PW6B95-D3(BJ)//ωB97X-D3(BJ) gives the gas-phase addition CrO2Cl2 + H2O → CrO(OH)2Cl2 (remark: not checked against measurements) a H(products) − H(reactants) at 298 K of 83.5 kJ mol⁻¹.
transition-state theory on r2SCAN+rVV10 gives tricarbonyl(1,3-cyclohexadiene)ruthenium adsorbed on a full inhibitor layer of pyridine (bound by pyridine → C5H4N* + ½ H2; 4.5 per nm²) on bare TiN(100) (1.78 nm² cell, gas at 10 Pa) (remark: not checked against measurements; its electronic state is in doubt; with estimated vibrations) a log10 of the equilibrium fractional coverage by the intact molecule at 250 °C, ignoring reactions of -9.8.